| crystal | symmetry | theory | result |
|---|---|---|---|
| Ti₃Co₃Ge₂Si | P6̄2m | PW91 | spin polarisation near the Fermi level 9.93 %; largest spin moment on one atom 0.210 μB |
| FeCo₆Ni₅ | P3m1 | DFT (LDA) | computed band gap 0.00 eV |